[ωB97X-D3(BJ)] product complex (PC) for the ligand exchange MoCl4(g) + Al(C2H5)3(g) → Mo(C2H5)Cl3(g) + Al(C2H5)2Cl(g), triplet state: entropy relative to the separated reactants at 298 K and 1 bar = -194.5 J/(mol K), length of the additional Mo-C bond between the two reactants = 2.50 Å, Mayer bond order of the additional Mo–C bond between the two reactants = 0.22, length of the additional Mo-H bond between the two reactants = 2.13 Å, Mayer bond order of the additional Mo–H bond between the two reactants = 0.17, length of the additional Cl-Al bond between the two reactants = 2.32 Å
[ωB97X-D3(BJ)] product complex (PC) for the ligand exchange MoF5(g) + BCl3(g) → MoClF4(g) + BCl2F(g), 2S+1 = 2: entropy relative to the separated reactants at 298 K and 1 bar = -157.4 J/(mol K), total Hirshfeld charge of the reactant 1 fragment = 0.03 e, summed atomic spin populations Σρ_spin of the reactant 1 fragment = 0.92
[ωB97X-D3(BJ)] reactant-complex minimum on the gas-phase potential energy surface for the protolysis Ti(CH3)Cl3 + CH3CH(CH3)OH → Ti(CH3CH(CH3)O)(CH3)Cl2 + HCl, spin singlet: entropy relative to the separated reactants at 298 K and 1 bar = -168.5 J/(mol K), total Hirshfeld charge of the reactant 1 fragment = -0.24 e
[ωB97X-D3(BJ)] reactant complex of the gas-phase ligand exchange Hf(N(CH3)2)3Cp + AlH3 → HfH(N(CH3)2)3 + AlH2Cp, spin singlet: entropy relative to the separated reactants at 298 K and 1 bar = -191.4 J/(mol K), length of the additional Hf-Al bond between the two reactants = 3.03 Å, Mayer bond order of the additional Hf–Al bond between the two reactants = 0.21, length of the additional N-Al bond between the two reactants = 1.92 Å, Mayer bond order of the additional N–Al bond between the two reactants = 0.66, total Hirshfeld charge of the reactant 1 fragment = 0.17 e
[ωB97X-D3(BJ)] the reactant complex of the gas-phase protolysis SnCl2 + HN(CH3)2 → Sn(N(CH3)2)Cl + HCl, singlet: entropy relative to the separated reactants at 298 K and 1 bar = -165.6 J/(mol K), total Hirshfeld charge of the reactant 1 fragment = -0.28 e
[ωB97X-D3(BJ)] complex between the products HfH2(CH3O)2 and CH3OH of the gas-phase HfH(CH3O)3 + H2 protolysis, spin singlet: entropy relative to the separated reactants at 298 K and 1 bar = -110.9 J/(mol K), total Hirshfeld charge of the reactant 1 fragment = 0.03 e
[ωB97X-D3(BJ)] reactant complex for gas-phase oxidative addition of N2H4 to RuCl2(CO)2 to give Ru(NH2)2Cl2(CO)2, spin singlet: entropy relative to the separated reactants at 298 K and 1 bar = -167.7 J/(mol K), total Hirshfeld charge of the reactant 1 fragment = -0.22 e
[ωB97X-D3(BJ)] pre-reaction complex of the gas-phase protonolysis CoCl2 + (CH3)2NNH2 → Co(CH3N(CH3)NH)Cl + HCl, quartet spin state: entropy relative to the separated reactants at 298 K and 1 bar = -149.0 J/(mol K), total Hirshfeld charge of the reactant 1 fragment = -0.26 e, summed atomic spin populations Σρ_spin of the reactant 1 fragment = 2.91